{"formula": "PbB₄O₇", "sg": "Pmn2₁", "xc": "DFT (r2SCAN)", "rms displacement along one axis at 298 K (Pb) [Å]": 0.085, "rms displacement along one axis at 298 K (B) [Å]": 0.059, "rms displacement along one axis at 298 K (O) [Å]": 0.063}
{"formula": "Ba2MnO3", "sg": "C2/c", "xc": "r²SCAN+U", "rms displacement along one axis at 298 K (Ba) [Å]": 0.092, "rms displacement along one axis at 298 K (Mn) [Å]": 0.085, "rms displacement along one axis at 298 K (O) [Å]": 0.107}
{"formula": "ScAuSi", "sg": "P-6m2", "xc": "DFT (r2SCAN)", "rms displacement along one axis at 298 K (Sc) [Å]": 0.079, "rms displacement along one axis at 298 K (Au) [Å]": 0.074, "rms displacement along one axis at 298 K (Si) [Å]": 0.081}
{"formula": "Na₂S₂O₃", "sg": "P2₁/c", "xc": "DFT (r2SCAN)", "rms displacement along one axis at 298 K (Na) [Å]": 0.145, "rms displacement along one axis at 298 K (S) [Å]": 0.121, "rms displacement along one axis at 298 K (O) [Å]": 0.138}
{"formula": "Au₃Dy₃Sb₄", "sg": "I4̄3d", "xc": "DFT (r2SCAN)", "rms displacement along one axis at 298 K (Dy) [Å]": 0.094, "rms displacement along one axis at 298 K (Au) [Å]": 0.095, "rms displacement along one axis at 298 K (Sb) [Å]": 0.084}
{"formula": "KSb₂", "sg": "C2/m", "xc": "r²SCAN+rVV10", "rms displacement along one axis at 298 K (K) [Å]": 0.170, "rms displacement along one axis at 298 K (Sb) [Å]": 0.135}
{"formula": "Bi₄Au₃Gd₃", "sg": "I4̄3d", "xc": "r²SCAN+rVV10", "rms displacement along one axis at 298 K (Gd) [Å]": 0.096, "rms displacement along one axis at 298 K (Au) [Å]": 0.101, "rms displacement along one axis at 298 K (Bi) [Å]": 0.088}
{"formula": "CuSr₂O₂F₂", "sg": "I4/mmm", "xc": "DFT (r2SCAN)", "rms displacement along one axis at 298 K (Sr) [Å]": 0.078, "rms displacement along one axis at 298 K (Cu) [Å]": 0.071, "rms displacement along one axis at 298 K (O) [Å]": 0.087, "rms displacement along one axis at 298 K (F) [Å]": 0.095}
{"formula": "RbAuBr3", "sg": "C2/m", "xc": "r²SCAN+rVV10", "rms displacement along one axis at 298 K (Rb) [Å]": 0.226, "rms displacement along one axis at 298 K (Au) [Å]": 0.147, "rms displacement along one axis at 298 K (Br) [Å]": 0.194}
{"formula": "rhombohedral B₄C", "xc": "DFT (r2SCAN)", "rms displacement along one axis at 298 K (B) [Å]": 0.056, "rms displacement along one axis at 298 K (C) [Å]": 0.056}
{"formula": "Li2Sr6Cr2ON8", "sg": "P-1", "xc": "DFT (r2SCAN)", "rms displacement along one axis at 298 K (Li) [Å]": 0.103, "rms displacement along one axis at 298 K (Sr) [Å]": 0.089, "rms displacement along one axis at 298 K (Cr) [Å]": 0.065, "rms displacement along one axis at 298 K (O) [Å]": 0.116, "rms displacement along one axis at 298 K (N) [Å]": 0.089}
{"formula": "wollastonite (CaSiO3)", "sg": "P-1", "xc": "DFT (r2SCAN)", "rms displacement along one axis at 298 K (Ca) [Å]": 0.080, "rms displacement along one axis at 298 K (Si) [Å]": 0.068, "rms displacement along one axis at 298 K (O) [Å]": 0.092}
{"formula": "VTaZrO₆", "sg": "P4₂nm", "xc": "r²SCAN+U", "rms displacement along one axis at 298 K (Zr) [Å]": 0.069, "rms displacement along one axis at 298 K (Ta) [Å]": 0.062, "rms displacement along one axis at 298 K (V) [Å]": 0.061, "rms displacement along one axis at 298 K (O) [Å]": 0.078}
{"formula": "CoMgSiO₄", "sg": "Pnma", "xc": "r²SCAN+U", "rms displacement along one axis at 298 K (Mg) [Å]": 0.073, "rms displacement along one axis at 298 K (Co) [Å]": 0.071, "rms displacement along one axis at 298 K (Si) [Å]": 0.060, "rms displacement along one axis at 298 K (O) [Å]": 0.074}
{"formula": "L10 PdFe", "xc": "DFT (r2SCAN)", "rms displacement along one axis at 298 K (Fe) [Å]": 0.079, "rms displacement along one axis at 298 K (Pd) [Å]": 0.071}
{"formula": "Al₉Ni₂Sr", "sg": "P6/mmm", "xc": "DFT (r2SCAN)", "rms displacement along one axis at 298 K (Sr) [Å]": 0.119, "rms displacement along one axis at 298 K (Ni) [Å]": 0.070, "rms displacement along one axis at 298 K (Al) [Å]": 0.091}
{"formula": "ThAsO₄F", "sg": "C2/m", "xc": "DFT (r2SCAN)", "rms displacement along one axis at 298 K (Th) [Å]": 0.074, "rms displacement along one axis at 298 K (As) [Å]": 0.076, "rms displacement along one axis at 298 K (O) [Å]": 0.114, "rms displacement along one axis at 298 K (F) [Å]": 0.147}
{"formula": "AgYSe₂", "sg": "P2₁2₁2₁", "xc": "DFT (r2SCAN)", "rms displacement along one axis at 298 K (Ag) [Å]": 0.170, "rms displacement along one axis at 298 K (Y) [Å]": 0.102, "rms displacement along one axis at 298 K (Se) [Å]": 0.105}
{"formula": "SnRhEr", "sg": "P6̄2m", "xc": "DFT (r2SCAN)", "rms displacement along one axis at 298 K (Er) [Å]": 0.085, "rms displacement along one axis at 298 K (Rh) [Å]": 0.089, "rms displacement along one axis at 298 K (Sn) [Å]": 0.083}
{"formula": "ordered CaSe₀.₇₅S₀.₂₅", "sg": "P4/mmm", "xc": "r²SCAN+rVV10", "rms displacement along one axis at 298 K (Ca) [Å]": 0.094, "rms displacement along one axis at 298 K (Se) [Å]": 0.087, "rms displacement along one axis at 298 K (S) [Å]": 0.092}
{"formula": "hcp Hf", "xc": "DFT (r2SCAN)", "rms displacement along one axis at 298 K (Hf) [Å]": 0.072}
{"formula": "farringtonite Mg₃P₂O₈", "xc": "DFT (r2SCAN)", "rms displacement along one axis at 298 K (Mg) [Å]": 0.081, "rms displacement along one axis at 298 K (P) [Å]": 0.068, "rms displacement along one axis at 298 K (O) [Å]": 0.088}
{"formula": "GaO", "sg": "Immm", "xc": "DFT (r2SCAN)", "rms displacement along one axis at 298 K (Ga) [Å]": 0.075, "rms displacement along one axis at 298 K (O) [Å]": 0.079}
{"formula": "CrIn₂ScO₆", "sg": "R3", "xc": "r²SCAN+U", "rms displacement along one axis at 298 K (Sc) [Å]": 0.064, "rms displacement along one axis at 298 K (In) [Å]": 0.063, "rms displacement along one axis at 298 K (Cr) [Å]": 0.056, "rms displacement along one axis at 298 K (O) [Å]": 0.072}